Computed values

[r2SCAN-D4/SMD//B3LYP-D4] aqueous-phase scission of the silicon–oxygen bond in SiF3-OSi(OH)3 (a molecular model for SiO2) by the OH⁻ ion, with 6 extra explicit water molecules and 1 M etchant, via an associative route (remark: this method missed its lab check): Gibbs energy of the third intermediate relative to the separated reactants (adduct, 25 °C) = -63.7 kJ/mol, Gibbs energy of the fourth intermediate relative to the separated reactants (adduct, 25 °C) = -38.9 kJ/mol, Gibbs energy of the fifth intermediate relative to the separated reactants (adduct, 25 °C) = -45.6 kJ/mol, Gibbs energy of the product complex relative to the separated reactants (25 °C) = -77.5 kJ/mol
[PBE0-D3(BJ)//ωB97X-D3(BJ)] gaseous Ag(MeCp), name: (methylcyclopentadienyl)silver (remark: not checked against measurements): adiabatic ionization energy = 6.83 eV